Compound, Symmetry, Case, Method, Remark, Result
TiGeO4, Cmmm, "neutral Ge vacancy, 24-atom cell", DFT (PBE), -, total spin magnetic moment of the cell 4 μ_B
ScInAl2O6, R3, "Sn substituting for Al (site 1 of 2), 1 in 8", DFT (PBE), doubtful, total spin magnetic moment of the cell 0.350 μ_B; maximum spin magnetic moment on a single atom 0.024 μ_B
BeZn2S3, P3m1, "In substituting for Zn (site 2 of 2), 12.5% In", DFT (PBEsol), "doubtful: the moment doesn't fit the electron count, so bands are partly filled on this k-mesh", total spin magnetic moment of the cell 0.556 μ_B; maximum spin magnetic moment on a single atom 0.096 μ_B
SnHf2SiO8, I-4m2, "neutral V(Si) center, cell size N_atoms = 48", DFT (r2SCAN), -, total spin magnetic moment of the cell 4 μ_B; maximum spin magnetic moment on a single atom 0.732 μ_B
HfZrSi2O8, Cm, "V substituting for Si (site 1 of 2), 1 in 6", DFT (PBEsol), -, total spin magnetic moment of the cell 1 μ_B
AlP, Imm2, "neutral P vacancy, under -1% of biaxial strain in the (110) plane, 32-atom cell", DFT (PBEsol), -, total spin magnetic moment of the cell 0.998 μ_B; maximum spin magnetic moment on a single atom 0.066 μ_B
Zn5MgTe6, P1, "neutral V(Zn) center (site 2 of 5), cell size N_atoms = 24", DFT (PBE), "doubtful: the moment doesn't fit the electron count, so bands are partly filled on this k-mesh", total spin magnetic moment of the cell 0.561 μ_B; maximum spin magnetic moment on a single atom 0.134 μ_B
La2FeAlO6, R-3, "neutral Al vacancy, 40-atom cell", DFT-LDA, -, total spin magnetic moment of the cell 17 μ_B; maximum spin magnetic moment on a single atom 4.100 μ_B
Pb2TeS, P4/mmm, "neutral Te(Pb) center (next to 2 S and 4 Te), cell size N_atoms = 32", DFT (PBE), "doubtful: the moment doesn't fit the electron count, so bands are partly filled on this k-mesh", total spin magnetic moment of the cell 0.620 μ_B; maximum spin magnetic moment on a single atom 0.311 μ_B
NiSi3P4, Fmm2, "neutral P(Ni) center, (110)-oriented, in-plane biaxial strain of +0.75%, supercell size 32 atoms", DFT (PBEsol), doubtful, total spin magnetic moment of the cell 0.108 μ_B; maximum spin magnetic moment on a single atom 0.013 μ_B
Al2InN3, Cm, "neutral V(Al) center (site 2 of 4), cell size N_atoms = 36", DFT (PBEsol), -, total spin magnetic moment of the cell 3 μ_B; maximum spin magnetic moment on a single atom 0.441 μ_B
Al2GaScN4, Pmm2, "Cd(Al) center (site 3 of 4), 25% Cd doping", WC, doubtful, total spin magnetic moment of the cell 0.185 μ_B; maximum spin magnetic moment on a single atom 0.043 μ_B
MoWSTe3, P3m1, "Bi(Te) center (site 1 of 3), substitution level 1/12", rev-vdW-DF2, "doubtful: the moment doesn't fit the electron count, so bands are partly filled on this k-mesh", total spin magnetic moment of the cell 0.628 μ_B; maximum spin magnetic moment on a single atom 0.080 μ_B
beta-Si3N4, -, "C(N) center (site 2 of 2), 12.5% C doping", WC, -, total spin magnetic moment of the cell 0.999 μ_B; maximum spin magnetic moment on a single atom 0.685 μ_B
GeSi2N4, Cc, "Sb(Ge) center, substitution level 1/4", DFT (PBE), -, total spin magnetic moment of the cell 0.926 μ_B; maximum spin magnetic moment on a single atom 0.177 μ_B
HfZrGeTiO8, I-4, "Nb(Hf) center, substitution level 1/4", DFT (r2SCAN), -, total spin magnetic moment of the cell 1 μ_B; maximum spin magnetic moment on a single atom 0.542 μ_B
inverse spinel Mg2TiO4, Imma, "Ag substituting for Mg (4-fold site), 1 in 8", PBEsol+U, doubtful, total spin magnetic moment of the cell 0.319 μ_B; maximum spin magnetic moment on a single atom 0.119 μ_B
MgSiO3, R32, "neutral Mg-on-Si antisite, 40-atom cell", DFT (r2SCAN), -, total spin magnetic moment of the cell 2 μ_B; maximum spin magnetic moment on a single atom 0.297 μ_B
GaS, -, "Sb(S) center in a sheet, substitution level 1/18", DFT (PBE), doubtful, total spin magnetic moment of the cell 1 μ_B
SnZrS2Se2, P3m1, "As(S) center (site 1 of 2), 12.5% As doping", PBE0, doubtful, total spin magnetic moment of the cell 0.499 μ_B; maximum spin magnetic moment on a single atom 0.096 μ_B
In5P2AsSb2, Cm, "neutral In vacancy (next to 1 P and 3 Sb), 30-atom cell", DFT (PBEsol), "doubtful: the moment doesn't fit the electron count, so bands are partly filled on this k-mesh", total spin magnetic moment of the cell 0.778 μ_B; maximum spin magnetic moment on a single atom 0.112 μ_B
HfMnO3, R3c, "neutral Hf(Mn) center, cell size N_atoms = 40", WC, "doubtful: the moment doesn't fit the electron count, so bands are partly filled on this k-mesh", total spin magnetic moment of the cell 3.297 μ_B; maximum spin magnetic moment on a single atom 4.219 μ_B
GaP, P3m1, "Mg(Ga) center, substitution level 1/18", DFT (PBE), doubtful, total spin magnetic moment of the cell 0.143 μ_B; maximum spin magnetic moment on a single atom 0.010 μ_B
YSc2N3, C2/m, "Si substituting for N (site 1 of 2), 1 in 15", MS2, doubtful, total spin magnetic moment of the cell 0.076 μ_B; maximum spin magnetic moment on a single atom 0.011 μ_B